{"compound": "Sc₂Pd₃Pt", "space_group": "No. 166", "method": "WC", "remark": "doubtful: it includes the strain energy of another functional's geometry", "formation energy [eV per atom]": -0.78}
{"compound": "Tl4SSe", "space_group": "C2/m", "method": "rVV10", "formation energy [eV per atom]": -0.37}
{"compound": "Si2GeC", "space_group": "Cm", "method": "revTPSS", "remark": "doubtful: it includes the strain energy of another functional's geometry", "formation energy [eV per atom]": 0.26}
{"compound": "Cu2VTe3S", "space_group": "Cm", "method": "r2SCAN+D3(BJ)", "formation energy [eV per atom]": -0.29}